crystal & case & theory & remark & result \\
\hline
GaN & boron-nitrogen pair (B(Ga)–N(i)), charge 0, Cs symmetry, local vibrational mode: the 2nd highest of 10, shared by the defect's N and B & RPBE at r²SCAN's lattice & - & harmonic wavenumber 948 cm-1 \\
pristine Co(0001) & band of the antisymmetric Co-O stretch of O bonded to three Co and Mo (one mode per cell) at the reacting site after the step MoOCl4 → MoOCl3* + Cl*, 0.8 nm² supercell & rev-vdW-DF2 & such values missed their lab check in r2SCAN+rVV10; the product may have lower forms & harmonic wavenumber 326 cm-1 \\
pristine Mo(110) & band of the symmetric C-H stretch of CH3 bonded to Ga (one mode per cell) at the reacting site after the step GaMe3 → GaMe2* + Me*, 1.1 nm² supercell & r²SCAN+rVV10 & such values missed their lab check in r2SCAN+rVV10; the product may have lower forms & harmonic wavenumber 3012 cm-1; anharmonic wavenumber (Morse estimate) 2883 cm-1; harmonic wavenumber with D in place of H 2157 cm-1 \\
α-cristobalite SiO2(101) slab bearing 4.9 single silanols (≡Si-OH) per square nanometer of surface & band of the O-C stretch of CH3 bonded to O (one mode per cell) at the reacting site after the step O-HfCl3* + MeOH → O-HfCl2(OMe)* + HCl (earlier: HfCl4 binds at O-H and loses Cl as HCl), 1.6 nm² supercell & rev-vdW-DF2 & such values missed their lab check in r2SCAN+rVV10; the product may have lower forms & harmonic wavenumber 1085 cm-1 \\